DFT results

Formula & Symmetry & Functional & Modulus of rigidity (Hill average) [GPa] & Hill Young's modulus EH [GPa] & Single-crystal elastic constant C11 [GPa] & Single-crystal elastic constant C12 [GPa] & Single-crystal elastic constant C13 [GPa] & Single-crystal elastic constant C33 [GPa] \\
\hline
Mg4Zn3O7 & R-3m & MACE-MPA-0+D3(BJ) (machine-learned potential) & 89.31 & 227.9 & 306.6 & 105.3 & 95.46 & 319.2 \\